Computed values

TiIr5 in #65 / LDA (VWN) / electronic DOS in a window of about ±0.2 eV centered on the Fermi energy 0.833 states/eV per atom
NiGe in #198 / WC (remark: doubtful: the average over energy may be far from the value at the Fermi level itself, and can even change the other way) / electronic DOS in a window of about ±0.2 eV centered on the Fermi energy 0.418 states/eV per atom
ordered Hf0.5Zr0.5Se1.5Te0.5 in #156, -1% biaxial strain in the (0001) plane / r²SCAN / electronic DOS in a window of about ±0.2 eV centered on the Fermi energy 0.155 states/eV per atom
TiN in #160 / optB88-vdW / electronic DOS in a window of about ±0.2 eV centered on the Fermi energy 0.224 states/eV per atom / average vF 2.563 10⁵ m/s
CaZnSi2 in R-3m, on the lattice of CaZnGa2 / r2SCAN+D3(BJ)+SOC / electronic DOS in a window of about ±0.2 eV centered on the Fermi energy 0.381 states/eV per atom / average vF 6.757 10⁵ m/s
BaWAs3 in #12 / TPSS / electronic DOS in a window of about ±0.2 eV centered on the Fermi energy 0.394 states/eV per atom
CrB-type NiB, -1.5% uniaxial strain along [010] / HISS / electronic DOS in a window of about ±0.2 eV centered on the Fermi energy 0.173 states/eV per atom / average vF 7.297 10⁵ m/s / total energy per atom referenced to zero strain 2.302 meV/atom / σ_uniaxial (tensile > 0) -6.315 GPa
YRu2Ga2C in #123 / BLYP / electronic DOS in a window of about ±0.2 eV centered on the Fermi energy 0.529 states/eV per atom
AuLi in #198 / GGA-PBEsol / electronic DOS in a window of about ±0.2 eV centered on the Fermi energy 0.237 states/eV per atom
WC-type RuB, +1% biaxial strain in the (10-10) plane / WC / electronic DOS in a window of about ±0.2 eV centered on the Fermi energy 0.279 states/eV per atom / average vF 6.522 10⁵ m/s
ZrPtAl in #194 / HSE / electronic DOS in a window of about ±0.2 eV centered on the Fermi energy 0.457 states/eV per atom
CaNiAg4 in #187 / DFT-LDA / electronic DOS in a window of about ±0.2 eV centered on the Fermi energy 0.392 states/eV per atom
InBSb2 in #115, +1.6% uniaxial strain along [001], other dimensions held / GGA-PBEsol / electronic DOS in a window of about ±0.2 eV centered on the Fermi energy 0.152 states/eV per atom / average vF 4.559 10⁵ m/s / Drude ħω_p (rms average over x, y and z) 1.702 eV / ab-plane unscreened plasma frequency 1.731 eV / Drude plasma energy ħω_p along the c axis 1.641 eV / product of resistivity and electron mean free path, averaged over directions 84.94 10⁻¹⁶ Ω m²
ZrTi2N in #65 / HSE / electronic DOS in a window of about ±0.2 eV centered on the Fermi energy 0.285 states/eV per atom / average vF 4.934 10⁵ m/s
Mn2Fe2Ni in #107 / DFT-LDA / electronic DOS in a window of about ±0.2 eV centered on the Fermi energy 1.273 states/eV per atom / spin polarisation in the vicinity of the Fermi level -39.27 % / largest local magnetic moment (spin contribution) 3.434 μ_B
V3Cu in #65, at 10 GPa / MS-B86bl / electronic DOS in a window of about ±0.2 eV centered on the Fermi energy 0.863 states/eV per atom / average vF 3.460 10⁵ m/s